Computed values

Au_3 on OH-covered monoclinic HfO2(-111) (terminal OH: 2.3 nm⁻², bridging OH: 2.3 nm⁻²), energetically best mounded or standing shape
functional: r²SCAN+rVV10
shortest Au-Au internuclear distance in the cluster: 2.58 Å
shortest bond length to surface O: 2.17 Å
Bader charge transfer from the cluster to the support (positive when the cluster loses electrons): -0.16 e
ms of the cluster (Hirshfeld, net): 0.8 Bohr magnetons
E_adh, frozen free-cluster reference (positive = bound): 2.35 eV